First-principles data

With r²SCAN+rVV10, we obtain for F2I2Sn [R3, rhombohedral] a ρ_calc of 4.63 g/cc, an energy relative to the most stable decomposition products of -1 meV/atom and a cohesive energy (E_coh) of 3.17 eV per atom.
With DFT (r2SCAN), we obtain for rhombohedral CuFeO2 a ρ_calc of 5.55 g/cc and a cohesive energy (E_coh) of 4.78 eV per atom. Measurements on it find a density of 5.41 g/cm³ (delafossite, natural mineral).
Calculations on CuMgS3Sc [P63mc, hexagonal] with r²SCAN+rVV10 yield a ρ_calc of 3.51 g/cc and a cohesive energy (E_coh) of 4.75 eV per atom.
Calculations on Cl5OP [Cm, monoclinic] with PBE+D3 yield a ρ_calc of 1.86 g/cc.
With r²SCAN+U, we obtain for MnNb2O6 [C2/m, monoclinic] a ρ_calc of 4.88 g/cc. When MnNb2O6 (columbite, Pbcn) is measured, the density is 5.316 g/cm³ (X-ray density).
With r²SCAN+rVV10, we obtain for In2PtSe4 [C2/m, monoclinic] a ρ_calc of 6.76 g/cc, an energy relative to the most stable decomposition products of 92 meV/atom and a cohesive energy (E_coh) of 3.68 eV per atom.
Calculations on CoF11NaZr2 [C2/m, monoclinic] with r²SCAN+U yield a ρ_calc of 3.67 g/cc and an energy relative to the most stable decomposition products of 6 meV/atom.
With DFT (PBEsol), we obtain for O2Os [C2/m, monoclinic] a ρ_calc of 11.81 g/cc and a density of states at the Fermi energy of 0.57 per eV per atom. Experimentally, O2Os (phase not stated) has a density of 11.4 g/cm³ (tetragonal).